DFT results

MgZnGaAl2 [I4mm, No. 107]
functional: GGA-PBEsol
density of states within about 0.2 eV of the Fermi level: 0.238 states/eV per atom

Co2Pt4Ni3 [C2/m, No. 12]
functional: GGA-PBEsol
density of states within about 0.2 eV of the Fermi level: 1.154 states/eV per atom
spin polarisation near the Fermi level: -53.55 %
largest spin moment on one atom: 1.904 μB

TiNbSb [I4mm, No. 107]
functional: GGA-PBEsol
density of states within about 0.2 eV of the Fermi level: 0.621 states/eV per atom
mean Fermi velocity: 3.703 10⁵ m/s
shear modulus (Hill average): 82.40 GPa
Young's modulus (Hill average): 209.0 GPa
elastic constant C11: 230.8 GPa
elastic constant C12: 110.4 GPa

Ti2ZrRuN4 [P-6m2, No. 187], at 6 GPa
functional: HSE
density of states within about 0.2 eV of the Fermi level: 0.573 states/eV per atom

Mo2WN [P6_3/mmc, No. 194]
functional: WC
density of states within about 0.2 eV of the Fermi level: 0.687 states/eV per atom

Pt5PdZn4 [P4/mmm]
functional: MS0
density of states within about 0.2 eV of the Fermi level: 0.429 states/eV per atom

NbSn2S6 [R-3, No. 148]
functional: r²SCAN+rVV10+SOC
density of states within about 0.2 eV of the Fermi level: 0.252 states/eV per atom

Nb2Ti3Mo4 [P-3m1]
functional: GGA-PBEsol
density of states within about 0.2 eV of the Fermi level: 1.090 states/eV per atom
shear modulus (Hill average): 58.13 GPa
Young's modulus (Hill average): 158.2 GPa
elastic constant C11: 265.5 GPa
elastic constant C12: 150.4 GPa
elastic constant C13: 145.8 GPa

AuSnBi [R-3m, No. 166]
functional: DFT-LDA
remark: doubtful: it relaxed to a cell whose proportions differ from the given one's by over 8%
density of states within about 0.2 eV of the Fermi level: 0.368 states/eV per atom

CrRuPd6 [P4/mmm, No. 123]
functional: MS-B86bl
density of states within about 0.2 eV of the Fermi level: 1.401 states/eV per atom
spin polarisation near the Fermi level: 4.56 %
largest spin moment on one atom: 3.309 μB

Ta5Fe [P4/mmm]
functional: LAK
density of states within about 0.2 eV of the Fermi level: 0.827 states/eV per atom
spin polarisation near the Fermi level: 4.89 %
largest spin moment on one atom: 2.060 μB

Mo3S4Se2, 2D sheet
functional: r²SCAN
density of states within about 0.2 eV of the Fermi level: 0.219 states/eV per atom
spin polarisation near the Fermi level: 55.13 %
largest spin moment on one atom: 1.122 μB

Ti8Ge [I4/mmm, No. 139]
functional: WC
density of states within about 0.2 eV of the Fermi level: 1.242 states/eV per atom

TiAu4 [I4/m, No. 87], -3% strain applied along the [110] axis
functional: r²SCAN
remark: doubtful: the average over energy may be far from the value at the Fermi level itself, and can even change the other way
density of states within about 0.2 eV of the Fermi level: 0.618 states/eV per atom

Ti8W [I4/mmm, No. 139]
functional: HSE
density of states within about 0.2 eV of the Fermi level: 1.333 states/eV per atom

MnCo2Pt5Ni2 [P2/m, No. 10]
functional: GGA-PBEsol
density of states within about 0.2 eV of the Fermi level: 1.056 states/eV per atom
spin polarisation near the Fermi level: -40.38 %
shear modulus (Hill average): 108.8 GPa
Young's modulus (Hill average): 282.9 GPa
largest spin moment on one atom: 3.500 μB
Poisson's ratio (Hill average): 0.300